Calculated properties

formula & symmetry & theory & result \\
\hline
orthorhombic CuRb₄O₂Br₂ & #72 & r2SCAN+rVV10 & maximum local magnetic moment 0.58 Bohr magnetons; net magnetization 0.00 T; FM stabilisation energy against the most favourable competing order -8 meV per magnetic atom \\
orthorhombic PtCoFe & #44 & GGA-PBE & maximum local magnetic moment 2.87 Bohr magnetons; net magnetization 1.47 T; magnitude of the spin polarization at the Fermi level 64 %; FM stabilisation energy against the most favourable competing order 118 meV per magnetic atom \\